First-principles data

crystal, symmetry, case, method, calculated band-gap energy [eV]
GaO, Imm2, "(110) surface, 5.8 Å film", HSEsol, 0.00
LuScAg4O8, I-4, -, PBEsol, 0.00
NiPd3Fe2, "C2/m, #12", "(100) slab, 3.9 Å thin film", HSE06, 0.00
PbAl2Br6, "R3, #146", -, DD-r²SCANH, 4.12